Computed values

According to r2SCAN molecular dynamics, the S PKA in tungsten disulfide (WS2) (2H, bonded to 3 W, 150 atoms at 0 K, r2SCAN+rVV10 lattice, kick [-0.11 -0.89 1 -0.55], 104° off bond, 1.1 Å impact parameter with the S atom 4.7 Å ahead, one run after a 15.7 eV kick) has a kinetic energy of the struck atom (at 40.21 fs) of 3.77 eV, a kinetic energy of the struck atom (at 58.05 fs) of 1.55 eV, a kinetic energy of the struck atom (at 88.18 fs) of 1.61 eV, a kinetic energy of the struck atom (at 131.73 fs) of 1.35 eV, a kinetic energy of the struck atom (at 201.05 fs) of 0.24 eV and a kinetic energy of the struck atom (at 294.48 fs) of 0.76 eV.

At the r2SCAN molecular dynamics level, a recoiling Te atom in Sb2Te3 (tetradymite structure, bonded to 6 Sb, 140-atom cell at 0 K, at r2SCAN+rVV10's lattice, kicked along [0.09 0.91 -1 -0.23], 41° from pointing at a bonded neighbour, on a line that passes 0.9 Å from the Te atom 4.3 Å ahead, one trajectory after a recoil of 17.2 eV) shows a kinetic energy of the struck atom (at 7.4 fs) of 16.90 eV, a kinetic energy of the struck atom (at 11.87 fs) of 16.39 eV, a kinetic energy of the struck atom (at 16.41 fs) of 15.57 eV, a kinetic energy of the struck atom (at 23.5 fs) of 13.65 eV, a kinetic energy of the struck atom (at 36.8 fs) of 9.29 eV and a kinetic energy of the struck atom (at 53.2 fs) of 6.00 eV.